Formula & Symmetry & System & Method & ΔE vs. the undeformed cell [meV/atom] & Uniaxial normal stress (compression negative) [GPa] \\
\hline
hexagonal CdTe & #181 & +2% strain along the [0001] axis, no transverse cell relaxation & PBEsol & 2.556 & 1.342 \\